Computed values

r²SCAN run on magnesium zirconium antimonide (MgZrSb₂) (P-3m1, no. 164), (10-10)-oriented surface, film 3.5 angstroms in thickness finished: mean nearest-neighbor separation = 2.881 Å, film thickness (nucleus to nucleus) = 2.057 Å, minimum interatomic distance = 2.876 Å